Computed values

Compound, Space group, Functional, Reflectance at a wavelength of 450 nm [%], Reflectance at a wavelength of 550 nm [%], Reflectance at a wavelength of 633 nm [%], Reflectance at a wavelength of 650 nm [%]
CaRhGe₃, #65, r²SCAN, 43, 39, 43, 45